Calculated properties

ωB97M-V/SMD//B3LYP-D4 with 12 explicit outer waters run on the aqueous equilibrium [Y(C3H3O4)(H2O)7]²⁺ ⇌ [Y(C3H2O4)(H2O)5]⁺ + 2 H2O + H⁺, ligand, in any protonation state: malonate (remark: this method missed its lab check; the method's mean absolute error on like measurements is 1.6 log units) finished: ionisation constant pKa at 25 °C = 0.9, standard free energy of reaction (ΔG°_r, 25 °C) = 5.1 kJ mol⁻¹
r²SCAN ΔSCF on r²SCAN+rVV10 geometries run on bare, unpassivated (10-10) GaN, C atom (bonded to H and 2 C; C-C 1.38 to 1.43 Å) of intact adsorbed Pt(MeCp)Me3, coverage 1.01 per nm² (remark: its lab check passed, but had no case like this; partly dissociated, with a bond stretched by over 18%; at best metastable, as a reacted form is lower) finished: C 1s binding energy (referenced to the vacuum level of the adsorbate-free surface, calibrated to one measured line) = 289.15 eV
DFT-HSE06 run on corundum (Al2O3), pair made of an yttrium substitutional on aluminum and a calcium substitutional on aluminum, in its lowest form at each charge (remark: not checked against measurements) finished: Ω_rel for q = -1 with EF at the valence-band maximum = 24.9 Å³, ΔV_rel (q = -1, EF = EC) = 16.7 Å³, sensitivity of the defect formation energy to biaxial tensile strain in the (001) plane, charge state -1, electron chemical potential at the VBM = -896 meV/%, strain sensitivity of the defect formation energy under [100] uniaxial tensile stress, signed minimum over orientations (q = -1, Fermi level at VBM) = -331 meV/%, strain coefficient of the formation energy (tension positive) for uniaxial loading along [100] with free lateral relaxation, most positive over orientations, charge -1, Fermi level at EV = -298 meV/%
r²SCAN+rVV10 run on Mo(110), with half a layer of O in threefold hollows (2×1), band of the in-plane vibration of H bonded to three Mo (mixed with the up-and-down vibration of H bonded to three Mo; the higher in wavenumber of 2 such; 2 modes per cell) at the reacting site after the step H2 → H* + H* (H2 dissociates at a bond to H), 1.1 nm² cell (remark: not checked against measurements; the product may have lower forms) finished: infrared intensity I⊥ (per cell, field perpendicular to the surface plane) = 2.1 km/mol
DFT-PBEsol run on diffusion of the pair of substitutional S and a vacancy on Si sites along the coincidence interface of tetragonal WSi2(110) with N-terminated TiN(111), matched at 4:9 surface cells, rotated by 0.2°, TiN strained by 1.2% and 0.4% (remark: the same calculation in r2SCAN missed its lab check; an idealized interface) finished: defect segregation energy with respect to bulk WSi2 (negative = bound) = -1.57 eV
DFT-r2SCAN run on amorphous In-Ga oxide (In:Ga = 1:5), O atom (bonded to 1 In and 2 Ga; 2.86 Å from the defect) at an O vacancy (charge +2; the missing O was bonded to 1 In and 2 Ga; nearest metals Ga at 2.2 Å, Ga at 2.4 Å, Ga at 2.8 Å, Ga at 2.8 Å and In at 2.9 Å) (remark: such values missed their lab check; a learned potential made the glass; the sign means little, as η is near 1) finished: C_Q(¹⁷O) = 4.73 MHz, asymmetry parameter of the nuclear quadrupole interaction = 0.90
LC-ωPBE-D3(BJ)/SMD//B3LYP-D4 run on Al–Sb bond cleavage in Al(OH)2(H2O)-SbH2 (a cluster model of AlSb) by H3PO4 in aqueous solution, 3 further explicit waters, etchant at 1 mol/L, a path on which the metal first binds the new group (remark: this method missed its lab check; includes the metal's uptake of water; the metal may hold too few waters) finished: free energy of intermediate 1 (bond not yet cleaved, new ligand other than water bound to the metal) at 25 °C with respect to the separated reactants = -44.9 kJ mol⁻¹, Gibbs free energy change ΔG on going from the separated reactants to the second TS (Al–Sb scission) at 25 °C = -12.9 kJ mol⁻¹, Gibbs energy of the second intermediate relative to the separated reactants (with the bond broken and a new group other than water on the metal, 25 °C) = -44.7 kJ/mol, relative Gibbs energy of the third transition state (hydrogen transfer, 25 °C, separated reactants = 0) = -41.9 kJ mol⁻¹
PBE0-D3(BJ)/SMD//B3LYP-D4 run on Si–Ge bond scission in aqueous Si(GeH3)3-GeH3, a molecular model of SiGe, by H2O with the aid of H3PO4, 3 further explicit waters, etchant at 1 mol/L, direct path with no adduct (remark: this method missed its lab check; rough, as its top isn't a saddle; ωB97M-V's barriers for Ge and SiGe are far above those from measured etch rates) finished: effective activation Gibbs energy at 25 °C (maximum rise above the lowest preceding minimum, reactants included) = 147.7 kJ mol⁻¹, log10(k_Eyring/s⁻¹) per bond at 25 °C with 1 mol/L etchant = -13.1
RPBE//r²SCAN+rVV10 run on α-cristobalite SiO2(101) surface with 4.9 single silanol groups/nm², reaction O-B(OiPr)2* + H2O → O-B(OH)(OiPr)* + iPrOH (co-reactant's ligand exchange; following O-H* + B(OiPr)3 → O-B(OiPr)2* + iPrOH; the grafted B is bonded to one O of the surface), 1.63 nm² cell (remark: not checked against measurements) finished: adsorption energy E_ads of the reactant (negative = exothermic) = -0.18 eV, reaction energy from separated reactants to separated products = -0.06 eV, reaction energy ΔE at the best site sampled, with reactants and products at infinite separation = -0.23 eV, E(adsorbed products before desorption) − E(separated reactants) = -0.23 eV, volatile by-product desorption energy = 0.17 eV
rev-vdW-DF2 run on uncovered (111) face of aluminum, band of the symmetric Al-Mo stretch of Mo bonded to four Al, two Cl and O (mixed with the motion of the slab's own bonds; Mo-Cl stretch of Cl bonded to Mo; one mode per cell) at the reacting site after the step MoO2Cl2 → MoOCl2* + O*, 1.1 nm² cell (remark: such values missed their lab check in r2SCAN+rVV10; the product may have lower forms; less sure, as it couples to atoms that were held) finished: harmonic vibrational frequency = 329 cm^-1
r²SCAN+rVV10 on rev-vdW-DF2 geometries run on clean Cu(100) single-crystal surface, ordered monolayer of the sulfonic acid C4H10O3S (R-SO3H → RSO3* + ½ H2, R = butyl), 3.94 molecules per nm², 1 per cell (remark: this kind of calculation missed its lab check; such changes were mostly too negative) finished: work-function modification Δϕ due to the coating = -2.07 eV
DFT-r2SCAN run on a-Ga2O3, O atom (bonded to 3 Ga; 3.16 Å from the defect) at interstitial H (charge +1; as a hydroxyl; nearest metals Ga at 2.3 Å, Ga at 2.4 Å, Ga at 2.7 Å, Ga at 2.7 Å and Ga at 3.0 Å) (remark: such values missed their lab check; a learned potential made the glass) finished: C_Q(¹⁷O) = 6.33 MHz, asymmetry parameter of the nuclear quadrupole interaction = 0.26
CCSD(T)//ωB97X-D3(BJ) run on gaseous CrO2Et2, name: diethyldioxochromium (remark: not checked against measurements; spin-contaminated) finished: vertical IP = 10.53 eV
r²SCAN molecular dynamics run on Ru(0001), with a full layer of H in fcc hollows, recoil ejection of Ru from the surface, kick along the outward normal to the Ru atom, which has 9 Ru-Ru and 3 Ru-H bonds to the surface and lies 1.04 Å below the highest atom, 1.01 nm² cell at 0 K, one trajectory after a recoil of 8.639 eV finished: ruthenium height increase Δh at 139.39 fs = 3.52 angstrom, ruthenium height increase Δh at 185.59 fs = 4.02 angstrom
CCSD(T)//ωB97X-D3(BJ) run on RhH(CO)4 + GeH2 → Rh(GeH3)(CO)4 (insertion, gas phase) (remark: the same calculation in ωB97M-V missed its lab check on activation energies; a lower saddle may exist; its basis overbinds saddles with such heavy atoms, so the barrier is probably too low) finished: Δ‡H at 298 K (singlet PES, referenced to separated reactants) = -50.6 kJ mol⁻¹
r²SCAN on HSE06 geometries run on α-quartz GeO2 (P3121), Al on Ge's site next to F on O's site, charge +1, spin 1/2, about C1 symmetry, nucleus: Ge with 4 O at 1.73 to 1.75 Å, 4.03 Å from the atom with the most spin (remark: HSE06, which gave the structure, may spread the hole too far) finished: ⁷³Ge quadrupolar coupling constant = 9.83 MHz, integrated spin magnetization in the atom's Voronoi volume = -0.002 electrons
DFT-PBEsol run on AlN(10-10) passivated with one OH group on every outermost Al and one H atom on every outermost N, band of the antisymmetric Hf-N stretch of N bonded to two C and Hf (mixed with the rock of CH3 bonded to N; skeletal bend at N bonded to two C and Hf; 2 modes per cell) at the reacting site after the step O-H* + Hf(NMe2)4 → O-Hf(NMe2)3* + HNMe2, 0.9 nm² cell (remark: the product may have lower forms) finished: intensity-weighted centroid of the harmonic frequencies = 507 cm^-1
DFT-HSE06 run on V_C near the nitrided SiO2/4H-SiC interface on the polar faces, 3.8 Å into the 4H-SiC from interface 1, the Si face, (0001), of 4H-SiC against nitrided SiO2, at a site bonded to 4 Si (remark: one site in one model; this method missed its lab check) finished: defect level (+1/0) above EV of a-SiO2 = 4.10 eV, EC − Et (+1/0, a-SiO2) = 3.38 eV, (0/-2) charge transition level above the VBM of 4H-SiC = 2.58 eV, 0/-2 transition level below the CBM of 4H-SiC = 0.55 eV, defect level (0/-2) above EV of a-SiO2 = 5.10 eV, EC − Et (0/-2, a-SiO2) = 2.37 eV
r²SCAN on r²SCAN+rVV10 geometries run on amorphous LaAlO3, reaction Al-O + H2O → Al-OH + H-O of one molecule with one Al-O bond, at one 1.78 Å bond picked as typical, with the attacked Al bonded to 4 O, and the leaving O to 2 Al and 1 La at angles of 114° and 122° to the bond (remark: barely checked against measurements; a learned potential made the glass; other bonds change too; probably about 0.2 eV too low, to judge by coupled cluster on molecules; the search is unsure in glasses with a metal; includes the molecule's move from another atom, where it may react more easily) finished: ETS − E(lowest state of the molecule beside the bond) = 1.56 eV
DFT-HSE06 run on interstitial In near the interface of a-SiO2 on a-InGaZnO4 (interface model 2), 3.7 Å into the amorphous SiO2 from interface 2, bonded to 4 O at charge +3, bonded to 1 O at charge +1, Fermi level at the VBM of amorphous InGaZnO4, against tetragonal In (remark: one site in one model; a hybrid's energy for a metal is a doubtful reference; not checked against measurements) finished: E_form(q = +1) = -3.02 eV
RPBE//rev-vdW-DF2 run on H loss from Ti(CH3)Cl3* to give Ti(CH2)Cl3* and H* on the Al-terminated (110) facet of Al3Ti already carrying 10.0 Cl adatoms per nm², 1.4 nm² cell (remark: the layer has a lower arrangement that the search missed; the surface itself rearranges; the layer rearranges into a higher form than its reference, and a lower one may exist; may include a further rebuilding of the surface; a lower path may have been missed) finished: transition-state energy referenced to the vapor-phase reactant = 3.23 eV
RPBE on rescaled r²SCAN geometries run on CoSi (P2_13), substrate-free layer, 0.62 nm thick, parallel to the (110) plane, 12 atomic layers, both faces Si-terminated and cut 0.58 Å above the next Co/Si layer, with 3.7 F atoms/nm² adsorbed in an ordered layer on the top face (remark: functionals differ widely on its moments) finished: Fermi-level DOS normalized per conductor atom = 0.619 states/(eV atom)
ωB97X-D3(BJ) run on SiF4 + SiF2 → SiF3SiF3 (insertion, gas phase) finished: Hirshfeld partial charge on Si at the reaction center of the product = 0.52 e
B3LYP-D4/C-PCM with 12 explicit outer waters run on aqueous species WO(C2O4)3²⁻, pentagonal bipyramidal, singlet, ligand bound by 6 carboxyl O; ligand, in any protonation state: oxalate finished: ⟨r(W–O_carboxyl)⟩ = 2.079 angstrom, mean W=O distance = 1.700 angstrom, number of hydrogen bonds donated to outer-sphere water molecules = 0.00, number of hydrogen bonds donated to the solute by outer-shell water molecules = 6